With r2SCAN ΔSCF on r2SCAN+rVV10 geometries, we obtain for a C atom (in C4H10Ga; bonded to 2 H, C and Ga; one of 2 alike) of reacted GaEt3 (split into C4H10Ga (on O) and C2H5 (on Mo)) on Mo(110)-(2×1)-O (θ = 1/2, 3-fold hollow sites) (surface coverage 0.89 nm⁻²) (remark: its lab check passed, but had no case like this; other products may be lower) a BE(C 1s) relative to the Fermi edge with single-line experimental calibration of 284.00 eV.

Calculations on Mg-doped monoclinic ZrO2 (P21/c) with Mg on 6.25% of cation sites and charge-compensating vacancies on 3.12% of O sites (no applied stress, one SQS realization with cell contents Zr30Mg2O62) with HSE06 on r2SCAN+rVV10 geometries (remark: not checked against measurements) yield an energy above the polar orthorhombic phase (Pca2_1) of -65.6 meV per formula unit.

With a collision-limit estimate on r2SCAN-D4//PBE0-D3(BJ) with Lindemann falloff, we obtain for the gas-phase reaction SiCl3N(CH3)2 → SiCl3NCH3 + CH3 (remark: not checked against measurements) a common logarithm of an upper bound to k in s⁻¹ at 300 °C, N2 bath gas at 100 Pa of -10.0.

With ωB97X-D3(BJ), we obtain for gas-phase abstraction from GeCl2 by SiH3 to form GeCl and SiH3Cl a reaction entropy ΔSr (298 K, 1 bar) of -15.7 J/(mol K) and a ZPE contribution to the enthalpy of reaction of 10.0 kJ mol⁻¹.

With r2SCAN+rVV10, we obtain for AlN(10-10), with one F on each top Al and one H on each top N, after replacing 4.3 N per nm² by 3 F each (cell area 0.93 nm²) (remark: a rebuilt layer, which a real surface needn't reach) a number of cleaved back bonds in the supercell of 4.

With ωB97M-V//ωB97X-D3(BJ), we obtain for gaseous Ta(NH2)3 (name: triamidotantalum) a singlet-to-triplet electronic energy change of 0.26 eV.

With rev-vdW-DF2, we obtain for a single Cu-for-Ta substitution 4.0 Å under the terminating Al plane of Al3Ta(110) a vertical offset of Cu above the highest atoms of the clean substrate of -3.39 Å, a Cu displacement from the ideal lattice site of 0.58 Å, a minimum Cu–Al interatomic distance of 2.61 Å, a Bader charge on Cu of -0.90 e and a largest atomic displacement in the host lattice of 0.27 Å.

With transition-state theory with Eckart tunneling on ωB97M-V//ωB97X-D3(BJ), we obtain for the gas-phase oxidative addition Ru(C2H5)Cp(CO) + SiH4 → RuH(C2H5)(SiH3)Cp(CO) (remark: this method missed its lab check on rates; part of the path wasn't followed, so the barrier may be higher; may be far slower at low pressure) a log10 k at 100 °C (high-pressure limit, k in cm³ molecule⁻¹ s⁻¹) of -19.2, a log10 k at 200 °C (high-pressure limit, k in cm³ molecule⁻¹ s⁻¹) of -17.7, a log10 k at 300 °C (high-pressure limit, k in cm³ molecule⁻¹ s⁻¹) of -16.7 and a log10 k at 400 °C (high-pressure limit, k in cm³ molecule⁻¹ s⁻¹) of -16.0.

With LAK on r2SCAN geometries, we obtain for a Zn atom (neighbours O at 1.89, 1.96 and 2.01 Å; nearest metal In at 2.86 Å; 2.28 Å from the defect) at an O vacancy (charge +1; the missing O was bonded to 4 Zn; nearest metals Zn at 1.9 Å, Zn at 2.1 Å, Zn at 2.3 Å, Zn at 2.4 Å and Zn at 3.4 Å) in a-InZnO (In:Zn = 1:3) (remark: not checked against measurements; a learned potential made the glass; the structure isn't a minimum in HSE06; it may ionize in a larger cell; the isotropic part lacks core polarization; this form is never the stable one in HSE06) a ⁶⁷Zn isotropic hyperfine parameter A_iso of 16.4 MHz, a ⁶⁷Zn hyperfine principal value (smallest in magnitude) of 11.9 MHz, a ⁶⁷Zn hyperfine principal value (intermediate in magnitude) of 14.8 MHz and a principal ⁶⁷Zn hyperfine coupling constant of largest magnitude of 22.6 MHz.

With r2SCAN+rVV10, we obtain for diethylzinc adsorbed on a full inhibitor layer of (dimethylamino)trimethylsilane (bound by SiMe3(NMe2) + H* → SiC3H9* + C2H7N; 2.8 per nm²) on amorphous SiO2 film surface with an areal OH density of 4.1/nm² (supercell area of 1.45 nm²) (remark: one patch of a glass that a learned potential made; the slab has a lower form) a minimum interatomic distance between Zn of the adsorbed molecule and H of the inhibitor layer of 2.63 Å, a h(Zn) of the precursor above the uppermost heavy atom of the unperturbed layer of 0.4 Å and a net molecular charge in the adsorbed state (Bader partitioning) of 0.00 e.

With r2SCAN on r2SCAN+rVV10 geometries, we obtain for a C atom (in C4H10Al; bonded to 2 H, C and Al; one of 2 alike) of reacted AlEt3 (split into C4H10AlCl (with Cl from the slab, with no bond to the surface) and C2H5 (on Si)) on Si(100)-(2×1), with one Cl on each dimer atom (coverage 0.85 per nm²) (remark: other products may be lower) a Bader atomic charge q(C) in the electronic ground state of -0.69 e, a QTAIM charge of C in the presence of the core hole, including the hole's charge of -1.37 e, a change in adsorbate Bader electron population from the ground state to the core-hole state (overestimates electron transfer) of 0.13 and a spread of the C 1s initial-state shifts across like atoms (highest minus lowest) of 0.10 eV.

With DFT-HSE06, we obtain for interstitial C (C_i) in beta-gallium oxide (C2/m, #12) (spin magnetic moments of 1 and 0 μB in charge states +1 and 0, respectively, metastable in charge state +1) (remark: one charge is never the lowest (negative U); the host also self-traps holes; such values missed their lab check) a photoluminescence linewidth at 0 K for recombination of a valence-band hole with the defect in charge state 0 of 0.56 eV.

Calculations on the gas-phase dissociative ionization e⁻ + SiCl2(NEtMe) → SiCl(NEtMe)⁺ + Cl + 2 e⁻ with r2SCAN-D4//ωB97X-D3(BJ) (remark: not checked against measurements) yield a thermochemical reaction threshold ΔE(0 K) of 11.08 eV.

Calculations on an O atom (bonded to 2 Si at 1.62 to 1.64 Å with an angle of 130°; 4.7 Å into the amorphous SiO2 from the electrode's outer plane) in a stack of W(110)/amorphous SiO2/W(110) with an excess of 1.8 O atoms nm⁻² with DFT-r2SCAN (remark: one small model of the interface; the stack has a lower, rebuilt form) yield a net atomic charge of O from Bader analysis of the ground state of -1.68 e and a number of extra electrons on the core-ionised atom in bands within approximately 1 eV of the Fermi level of 0.00.

With TASK, we obtain for a Si dangling bond (backed by three Si, a model of the Pb1 centre) near the interface of Si4O5N2 on (001)-oriented Si (depth in Si = 1.1 Å, relative to interface 2) (remark: one site in one model; the same calculation in HSE06 failed its lab check) an effective U for charge state 0 of 1.16 eV.

With PBE0-D3(BJ)//ωB97X-D3(BJ), we obtain for the gas-phase DEA channel Ge(NH2)2 + e⁻ → Ge(NH2)⁻ + NH2 (remark: not checked against measurements) a thermochemical reaction threshold ΔE(0 K) of 3.22 eV.

With rev-vdW-DF2, we obtain for the reaction C2H6* → 2 CH3* on Si/Ti-terminated C54-TiSi2(131) (axes a < b < c) a carbon–carbon distance in the transition structure (bond being broken) of 2.08 Å, an imaginary frequency of the transition state (magnitude, rigid slab) of 360 cm⁻¹, a net Bader charge of the adsorbate at the transition state of -0.56 e and a ZPE(TS) − ZPE(reactant state) of -0.19 eV.

With rev-vdW-DF2//r2SCAN+rVV10, we obtain for the etch step *CuCl + *Cl → CuCl2(g) (the Cu is an adatom, and takes Cl from the terrace) on Cl-covered Cu(111) (1.1 Cl atoms per nm² on the terrace) (cell area 0.88 nm²) (remark: not checked against measurements; its electronic state is in doubt; the open-shell product is less sure) an energy change of reaction through to fully separated products of 2.75 eV and a desorption energy of the gaseous reaction product of 2.92 eV.

With RPBE, we obtain for CsCl-type ScRu (remark: not checked against measurements) a dimensionless electron–phonon coupling λel-ph of 0.416, a transport electron-phonon coupling constant λtr of 0.390 and an Allen-Dynes logarithmic average phonon frequency of 17.0 meV.

With HSE06 (partly with r2SCAN force constants) + T-matrix and Boltzmann transport, we obtain for N incorporated on the O sublattice (N_O) in α-alumina (1E20 defects/cm3 of charge +5, N shifted off its lattice site (interstitial-like, adjacent vacancy), no phonon scattering by carriers, direction-averaged) (remark: the same calculation in r2SCAN missed its lab check on dopants that give free carriers; the defect's scattering is probably a little low) a phonon heat conductivity at a temperature of 200 K of 38.3 W m-1 K-1, a phonon heat conductivity at a temperature of 400 K of 18.6 W m-1 K-1 and a phonon heat conductivity at a temperature of 600 K of 13.2 W m-1 K-1.

With r2SCAN ΔSCF on r2SCAN+rVV10 geometries, we obtain for a C atom (bonded to 2 H and 2 C; one of 2 alike) of intact adsorbed BuSH on pristine RuAl (110) facet (surface coverage 1.00 nm⁻²) (remark: not checked against measurements; at best metastable, as a reacted form is lower) an initial-state part of the C 1s shift (relative to C bonded to 2 H and 2 C in gaseous BuSH, 1.52 and 1.53 Å from its heavy neighbours, after adding the adsorbate-free surface's work function) of 1.14 eV.

With RPBE on r2SCAN geometries, we obtain for Co solute in niobium (Nb) (Im-3m, #229) (remark: the same calculation in r2SCAN missed its lab check on differences between solutes) an equilibrium Ea for diffusion via vacancies, from the ground-state site of 3.71 eV.

With LAK on r2SCAN geometries, we obtain for an In atom (bonded to 5 O and 1 H; to 5 O without the defect; 2.06 Å from the defect) at interstitial H (charge -1; as H on metal; nearest metals In at 1.8 Å, In at 2.1 Å, Ga at 2.9 Å, In at 3.0 Å and Ga at 3.4 Å) in In-Ga-Zn oxide (amorphous, 2:3:1 metal atomic ratio) (remark: such values missed their lab check, which had only other elements; a learned potential made the glass; usually not the lowest form at this charge) a ¹¹⁵In quadrupolar coupling constant C_Q of -238 MHz.

Calculations on gaseous Te(SMe)2 with PBE0-D3(BJ) yield a central-atom-to-ligand Te-S distance of 2.368 Å, a q(Te) of the central atom, IAO of 0.28 e and a net Bader charge on the Te center of 0.52 e.

Calculations on Br2 adsorbed on bare Ir(111) (coverage 0.98 per nm², reacted: split into 2 × Br (on Ir), 1 Br-Br bond opened) with rev-vdW-DF2 yield a shortest adsorbate–surface Br–Ir distance of 2.60 Å.

Calculations on the Si-N hydrolysis reaction, assisted by H2PO4⁻, in aqueous etching of silicon nitride (modeled as a Si(NHSiH3)2(NH2)-NH2 cluster) (extra explicit waters: 3, etchant: 1 M, mechanism: associative) with ωB97M-V/SMD//B3LYP-D4 (remark: this method missed its lab check; in ωB97M-V/SMD it lies below a neighboring minimum, so is no barrier from that side) yield a TS4 Gibbs energy ΔG referenced to the separate reactants at 25 °C (transfer of hydrogen) of -7.1 kJ mol⁻¹.

Calculations on amorphous Cu50Zr50 with one added Mo atom (inserted into the largest voids, then relaxed, average over sites) with PBEsol on r2SCAN geometries (remark: not checked against measurements; a learned potential made the glass) yield an E_sol vs. bulk Mo of 0.75 eV and a dissolution energy at the saddle point of the lowest-barrier hop, relative to bulk Mo of 1.74 eV.

Calculations on Cl substituting for Ni at the Σ5 (310)[001] symmetric tilt grain boundary in fluorite NiSi2 (A = 0.92 nm² per solute) with RPBE (remark: not checked against measurements; the solute relaxes over 1 Å off that site) yield a segregation energy at the most stable site, relative to a substitutional site in bulk NiSi2 (negative = favorable segregation) of -2.79 eV.

With PBE0-D3(BJ)//ωB97X-D3(BJ), we obtain for the gas-phase protolysis CoCp2 + HCOOH → Co(HCOO)Cp + CpH (remark: the same calculation in ωB97M-V missed its lab check on activation energies; part of the path wasn't followed, so the barrier may be higher) a ΔH‡ (298 K, doublet path, vs. separated reactants) of 68.6 kJ mol⁻¹.

With a mean-field microkinetic model on RPBE//rev-vdW-DF2 (worse than guessing on published processes), we obtain for thermal ALD of Mo3Si on Si-terminated Mo3Si(110) from MoH2Cp2, then SiH4 (doses: 10 Pa for 2 s then 100 Pa for 10 s, with 5 s purges) (remark: this model missed its lab check; growth from the precursor alone may be false; the model has no sink for the precursor's carbon, so any that stays limits growth; no growth of Mo3Si, with solid SiC favoured; that may be false, as this functional puts deposition too far uphill) a net Mo GPC at 300 °C of 0.00 atoms/nm², a net Si GPC at 300 °C of 0.00 atoms/nm², a net Mo GPC at 400 °C of 0.00 atoms/nm² and a net Si GPC at 400 °C of 0.00 atoms/nm².

With HISS, we obtain for a Si dangling bond (backed by three O) with added H near the interface of SiO2 on Si(001) (model 4) (in the amorphous SiO2, 3.8 Å away from interface 1) (remark: one site in one model; shallow levels aren't counted; a lower structure may be missing) a thermodynamically stable charge state across the entire band gap of Si of 0.00 e.

With RPBE, we obtain for the fcc Cu(111) / Y-terminated C15 Al2Y(111) junction (stacking from bottom to top, 19:4 coincidence cell, strain ≤ 0.4%, close-packed rows rotated by 23° from one crystal to the next) (remark: the same calculation in r2SCAN missed its lab check; an idealized interface) a work of adhesion between the lower Cu and the upper Al2Y of 2.08 J/m².